Crystal  Case  Theory  Remark  Result
bare GaAs(110)  reaction InCH3(g) → InCH3* (adsorption of a growth species), 1.35 nm² surface cell  RPBE//r2SCAN+rVV10  not checked against measurements  reaction energy for adsorption (negative if exothermic) -1.09 eV
one Ne atom on free-standing monolayer h-BN with a triangular 16-atom hole (ten B and six N) whose 12 rim atoms are replaced by O  the two faces of the relaxed defect are inequivalent, one labelled upper  RPBE-D3(0) on r2SCAN+rVV10 geometries  r2SCAN+rVV10 missed its lab check on the few such cases measured  adsorption energy E_ads (upper-face physisorbed state, negative if bound) -0.042 eV
atomic H on the Ru(10-11) surface  1.5 H atoms/nm², most stable site  BEEF-vdW on rescaled rev-vdW-DF2 geometries  the same calculation in rev-vdW-DF2 missed its lab check on pure metals  adsorption energy per H atom with respect to H2 gas (negative when exothermic) -0.43 eV
atomic Cl on the Si-terminated TaSi2(10-12) surface  1.0 Cl atoms/nm², most stable site  BEEF-vdW on rescaled rev-vdW-DF2 geometries  the same calculation in rev-vdW-DF2 missed its lab check on pure metals; a host atom moved far off its site  E_ads of Cl vs. HCl(g) − ½ H2(g), negative if exothermic -1.14 eV
S/NiSi(010) (Ni–Si-terminated surface)  lattice setting b < a < c, 1.7 × 10¹⁴ S atoms/cm², preferred site  BEEF-vdW on rescaled rev-vdW-DF2 geometries  the same calculation in rev-vdW-DF2 missed its lab check on pure metals  binding energy of S on the surface with respect to gaseous H2S − H2 (negative when exothermic) -1.77 eV
bare InN(11-20)  reaction AlCH3(g) → AlCH3* (adsorption of a growth species), 1.40 nm² surface cell  r2SCAN+rVV10  not checked against measurements  reaction energy for adsorption (negative if exothermic) -3.57 eV
H/InP(001)-(2×2)  reaction Sb2(g) → Sb2* (adsorption of a growth species), H coverage of one per dimer, A = 1.39 nm²  rev-vdW-DF2//r2SCAN+rVV10  not checked against measurements  ΔE_ad, negative if the adsorbate is bound -1.20 eV
one HCl molecule on a suspended 1H-MoS2 monolayer with a MoS₆ vacancy (one Mo plus its six S neighbours)  -  r2SCAN+rVV10  r2SCAN+rVV10 missed its lab check on the few such cases measured; the molecule can also react with the sheet  energy of physisorption (negative if energetically favourable) -0.233 eV
one Ne atom on free-standing monolayer 1H-MoS2 with a vacancy of one Mo and all its six S neighbours  -  HSE06-D3(BJ) on r2SCAN+rVV10 geometries  r2SCAN+rVV10 missed its lab check on the few such cases measured  energy of physisorption (negative if energetically favourable) -0.056 eV
bare GaSb(110)  reaction InCH3(g) → InCH3* (adsorption of a growth species), 1.58 nm² surface cell  ωB97M-V//r2SCAN+rVV10  not checked against measurements  reaction energy for adsorption (negative if exothermic) -1.61 eV
bare InAs(110)  reaction GaCl(g) → GaCl* (adsorption of a growth species), 1.57 nm² surface cell  r2SCAN+rVV10  not checked against measurements  reaction energy for adsorption (negative if exothermic) -1.41 eV
S adsorbed on W(110)  S at its most stable site, 1.8 atoms/nm²  RPBE on rescaled rev-vdW-DF2 geometries  the same calculation in rev-vdW-DF2 missed its lab check on pure metals  binding energy of S on the surface with respect to gaseous H2S − H2 (negative when exothermic) -2.66 eV
one NO molecule on free-standing graphene with a six-atom hole (one ring) whose 6 rim atoms are replaced by O  -  rev-vdW-DF2 on r2SCAN+rVV10 geometries  r2SCAN+rVV10 missed its lab check on the few such cases measured  adsorption energy (in its physisorption well on the way in, negative if bound) -0.193 eV; adsorption energy (in its physisorption well on the way out, negative if bound) -0.101 eV